Q: What does r²SCAN+rVV10 give for a surface Hf atom (bonded to 3 O and 4 F, and to C of the adsorbate; 2.2 Å below the adsorbate-free surface's top heavy atom) beside intact adsorbed InMe3 on HfO2(-111) (monoclinic, fluorinated, F coverage 18.3 nm⁻²) (surface coverage 0.76 nm⁻²) (remark: the surface is metastable, as it has a lower form; partly dissociated, with a bond stretched by over 18%; at best metastable, as a reacted form is lower; a bond of the surface opens)?
A: The shortest Hf-O bond distance is 1.97 Å, the max. Hf-O bond distance is 2.23 Å, the shortest Hf-F bond distance is 2.16 Å, the max. Hf-F bond distance is 2.30 Å and the interatomic distance of the Hf-C bond (substrate to adsorbate) is 2.29 Å.